Calculated properties

We ran PBEsol ΔSCF on r2SCAN+rVV10 geometries on a C atom (in C6H15HfN2; bonded to 3 H and N; one of 2 alike) of the adsorbed product of the step O-Hf(NEtMe)3* → O-Hf(NEtMe)(NMeCHMe)* + HNEtMe (earlier: Hf(NEtMe)4 binds at O-H and loses NEtMe as HNEtMe) on hydroxylated monoclinic HfO2(-111), with 2.3 terminal OH and 2.3 bridging OH per nm² (coverage 0.76 per nm²) (remark: not checked against measurements; the product may have lower forms) and found that its C 1s core-level shift (CLS) vs. C bonded to 3 H and N in gas-phase TEMAH, averaged over 4 such atoms is -0.27 eV. When a C atom (in a molecule with no bond to the surface; bonded to 2 O and C) of intact adsorbed tBuCOOH on hydroxylated (0001) surface of α-Al₂O₃ with a bridging OH density of 15.3 nm⁻² (θ = 0.73 nm⁻²) is calculated with r2SCAN ΔSCF on r2SCAN+rVV10 geometries (remark: not checked against measurements; less sure, as electrons probably drifted into a level that the hole pulls down), the core-level C 1s binding-energy shift (relative to C bonded to 2 O and C in gaseous tBuCOOH) is -1.47 eV and the final-state (screening) part of the C 1s shift (relative to C bonded to 2 O and C in gaseous tBuCOOH) is -1.10 eV. When a C atom (in C3H9ClSbSeSi; bonded to 3 H and Si; one of 3 alike) of the adsorbed product of the step O-SbCl2* + Se(SiMe3)2 → O-SbCl(Se(SiMe3))* + SiMe3Cl (earlier: SbCl3 binds at O-H and loses Cl as HCl) on hydroxylated α-cristobalite SiO₂(101) (single silanols, 4.9 OH/nm²) (θ = 0.61 nm⁻²) is calculated with HSE06 ΔSCF on r2SCAN+rVV10 geometries (remark: not checked against measurements; the product may have lower forms; less sure, as electrons probably drifted into a level that the hole pulls down), the core-level C 1s binding-energy shift (relative to C bonded to 3 H and Si in gaseous Se(SiMe3)2) is -0.29 eV.